Simulation summary

formula  case  method  remark  transition-state energy relative to that on the clean surface, both referenced to the gas phase [eV]
dissociation of adsorbed (CH3)3CNH2 into adsorbed (CH3)3CNH and H on CO-precovered Mo(110) (10.7 CO per nm²)  A = 1.12 nm²  rev-vdW-DF2  this method missed its lab check on clean surfaces' barriers; it binds differently on the clean surface  1.54
Ir(CH2CHCH2)3* → Ir(CH2CHCH2)2* + CH2CHCH2* on CO-precovered Ir(211) (7.7 CO/nm²)  A = 1.82 nm²  RPBE//rev-vdW-DF2  -  4.90